We ran PET-MAD-S 1.6 (machine-learned potential) on ordered Sc0.5In0.5N in P4/mmm, no. 123 and found that its bulk modulus B is 195 GPa.
When the hafnium platinum sulfide HfPtS4 in P3m1, no. 156 is calculated with PET-OMat-S+D3(BJ) (machine-learned potential), the bulk modulus B is 45 GPa.